BC8 silicon, vanadium at a substitutional site, 1 in 64; r2SCAN meta-GGA (remark: doubtful: the moment doesn't fit the electron count, so bands are partly filled on this k-mesh); net μ_spin per cell: 2.5 μ_B; maximum atom-resolved spin moment: 2.022 μ_B
(100) CNaNpO5 surface (space group Pmn21), 7.3 Å film; DFT (PBEsol); maximum atom-resolved spin moment: 1.663 μ_B
(100) CaGe2NiSi surface (space group I4mm), 8.4 Å film; HSE06 hybrid DFT; work function: 4.21 eV
AsAuLa, (11-20)-cut slab, about 9 Å thick (on the ordered crystal's own axes), with Cu for the outermost Au; r2SCAN meta-GGA; mean density of states in a window of roughly ±0.2 eV centred on EF: 0.761 states/eV per atom
CaAuAl2 (space group Cmcm), (001) surface, 7.0 Å film; TM; work function: 3.99 eV
BLaNNi (space group P4/nmm); DFT (PBEsol); mean density of states in a window of roughly ±0.2 eV centred on EF: 0.418 states/eV per atom
(010) ordered PbS0.2Te0.8 surface (space group C2/m), 9.0 Å film; HSEsol+SOC; calculated minimum direct energy gap: 1.115 eV
(10-10) IrMg3Y3Zn2 surface (space group P-62m), 12.3 Å film; DFT (PBEsol); specific surface energy: 1.17 J/m2
CuGe4La2Pt (space group Amm2); DFT (PBEsol); atomic volume: 20.1 Å³/atom
Mg2Pb3SSe3Te (space group Imm2); PET-OMat-S (machine-learned potential) (remark: doubtful: the cell and its end members may not have kept one structure); ΔH_mix relative to Mg2Pb3Se3Te2 (Imm2) and Mg2Pb3Se3S2 (Imm2): 8.437 meV per atom
Cs2NH5 (space group Cm), (010) surface, 6.6 Å film; DFT (PBEsol); electron affinity: 0.83 eV
uranyl metaborate (UB2O6) (space group C2/c), nanosheet, 2 layers; PBEsol+U+D4; energy of cleavage: 0.34 J/m2
LuO6Pb2Sb (space group C2/m), neutral oxygen self-interstitial (O_i), 30-atom cell; DFT (PBEsol) (remark: doubtful: the cell's symmetry or starting geometry may have kept it from a lower structure); net μ_spin per cell: 2 μ_B; maximum atom-resolved spin moment: 0.959 μ_B
(001) Ir2SiZr surface (space group Cmcm), 10.3 Å film; vdW-DF; calculated Eg: 0.00 eV
PtSe6Sn2 (space group P-31m), neutral fluorine interstitial defect (F_i), 27-atom cell, from the pure elements; HSE06 hybrid DFT (remark: doubtful: it includes the strain energy of another functional's geometry); formation energy E_f: -0.53 eV
Al2FeIr2PdTi2 (space group P-4m2), neutral titanium on the iridium site (Ti_Ir) (14-fold site), 32-atom cell, from the pure elements; r2SCAN+rVV10 (remark: doubtful: it includes the strain energy of another functional's geometry); formation energy E_f: 1.82 eV
ZrRh3Ge2 (space group P63/mmc); r2SCAN meta-GGA; unit-cell parameter a: 4.252 Å; unit-cell parameter c: 11.72 Å
(010) NbO6SnTa surface (space group Cm), 3.8 Å film; mBEEF; valence band maximum below the vacuum level: 6.87 eV
IrRh2Ta3 (space group P4/mmm), neutral rhodium on the tantalum site (Rh_Ta) (next to 8 Rh and 4 Ta), 24-atom cell, from the pure elements; SevenNet-l3i5 (machine-learned potential); formation energy E_f: -0.39 eV
MgSc4RuGa2 (space group R-3m), neutral Ga-on-Ru antisite, 32-atom cell, from the pure elements; HSE06 hybrid DFT (remark: doubtful: it includes the strain energy of another functional's geometry); formation energy E_f: -0.06 eV
Fe2Mn5 (space group C2/c); DFT (PBEsol) (remark: without LO-TO splitting); highest phonon wavenumber at q = 0 (without LO–TO splitting): 331 1/cm
Mo3Se6Te2V (space group Cm), aluminum on the molybdenum site (Al_Mo) (next to 6 Se), 1 in 6; HSE06+D3(BJ); net μ_spin per cell: 4.807 μ_B; maximum atom-resolved spin moment: 1.541 μ_B
(11-20) LaRbSe2 surface (space group R-3m), 17.6 Å film; r2SCAN meta-GGA; valence band maximum below the vacuum level: 4.42 eV
(010) Bi2ClInS4 surface (space group C2/m), 9.7 Å film; HSE06 hybrid DFT; calculated minimum direct energy gap: 2.455 eV
Se4V5 (space group I4/m), lithium on the vanadium site (Li_V) (12-fold site), 1 in 15; DFT (PBEsol); mean density of states in a window of roughly ±0.4 eV centred on EF: 0.752 states/eV per atom
V2Co2Au (space group P4/mbm); DFT (PBEsol); minimum optical phonon frequency ω_min at the Γ point (imaginary modes negative): 68.73 1/cm
ordered CaRhSn0.25Si0.5Ge0.25N (space group Pm); DFT (PBEsol); atomic volume: 16.4 Å³/atom
(010) CdCu2GeS3Se surface (space group Cm), 3.9 Å film; DFT (PBEsol); specific surface energy: 0.53 J/m2
(110) H6PtSr2 surface (space group Cmce), 10.2 Å film; HSE06 hybrid DFT; specific surface energy: 0.57 J/m2
In3Sn4 (space group I4/mmm), silicon on the indium site (Si_In) (next to 8 In and 4 Sn), 1 in 15; HSE06 hybrid DFT (remark: doubtful); substitutional energy: 1.03 eV
(001) Cr2Pt8V surface (space group Immm), 11.5 Å film; vdW-DF2; mean density of states in a window of roughly ±0.2 eV centred on EF: 0.941 states/eV per atom; spin polarisation in the vicinity of the Fermi level: 25.27 %; maximum atom-resolved spin moment: 2.926 μ_B
Mo3S5Se5Ta2 (space group P1), bismuth on the molybdenum site (Bi_Mo) (next to 4 S and 2 Se), 1 in 6; r2SCAN+rVV10; mean density of states in a window of roughly ±0.4 eV centred on EF: 0.402 states/eV per atom